Calculated properties

Q: What does ωB97M-V/SMD//B3LYP-D4 give for Si–Si bond rupture in aqueous medium with H3PO4 as the etching species (silicon represented by the cluster Si(OH)3–SiH3) (with 3 extra explicit water molecules and 1 M etchant, via an associative route) (remark: this method missed its lab check; in ωB97M-V/SMD it lies below a neighboring minimum, so is no barrier from that side; the vibrations don't confirm a saddle)?
A: The Gibbs energy of activation Δ‡G for TS1 measured from the isolated reactants (formation of the Si-O bond, 25 °C) is 53.4 kJ/mol.

Q: What does rev-vdW-DF2//r2SCAN+rVV10 give for the reaction Ru(chd)(CO)3 → Ru(chd)(CO)3* (between the inhibitors; Ru(chd)(CO)3 = tricarbonyl(1,3-cyclohexadiene)ruthenium) at a full inhibitor layer of trimethoxy(propyl)silane (bound by Si(nPr)(OMe)3 → SiC6H15O3* + ½ H2; 1.9 per nm²) on bare Ru(0001) (1.57 nm² cell) (remark: not checked against measurements; the inhibitors move aside, over an unknown barrier)?
A: The reaction energy to the adsorbed products, relative to the separated reactants is -1.52 eV.